Formula & Space group & Case & Theory & Remark & Result \\
\hline
TaMo2WS8 & Imm2 & - & rev-vdW-DF2 & - & formation energy from the elements -1.1 eV/atom \\
TiVAl$_2$ & P4/mmm & Hf$_{Ti}$, 1 out of 9 & hybrid DFT (HSE06) & - & energy of substitution 0.4 eV \\
NbRu2NiAl2 & Amm2 & (010) surface, 8.4 Å film & DFT (PBEsol) & - & workfunction 4.7 eV \\
AcFBrI & R3m & - & rVV10 & - & lowest q = 0 optical phonon frequency ν$_{opt}$ (minus sign if imaginary) 71.78 cm^-1 \\
Mg$_2$ZnN$_2$ & C2/m & - & DFT (LDA) & - & calculated VBM–CBM gap 0.7 eV \\
Li$_{14}$MnCuO$_9$ & P3 & - & hybrid DFT (HSE06) & doubtful: it includes the strain energy of another functional's geometry & formation energy from the elements -1.7 eV/atom \\
chalcopyrite CdSiAs$_2$ & - & Ru$_{Cd}$, 1 out of 10 & r2SCAN+D3(BJ) & - & total spin magnetic moment of the cell 2 μB; max. atomic spin moment m$_s$ 1.139 μB \\
PdTa2Te6 & C2/m & neutral Ta vacancy, 27-atom cell, from the pure elements & rVV10 & - & formation enthalpy 2.5 eV \\